Calculated properties

Ti2CTe2 in I4/mmm, sheet, 2 layers thick by r2SCAN+rVV10 -> average nearest-neighbor distance 2.377 Å, vertical height h between the lowest and highest atoms 10.49 Å, mean spacing of neighbouring layers 6.592 Å
W3MoSe7Te in P3m1, neutral Te self-interstitial, 36-atom simulation cell by PBE (remark: doubtful: the cells may differ in a second way, such as a distortion that only some of them made, so their differences needn't come from the stated change) -> calculated largest energy gap near the Fermi level 0.530 eV, calculated ε(lowest unoccupied) − ε(highest occupied) 0.530 eV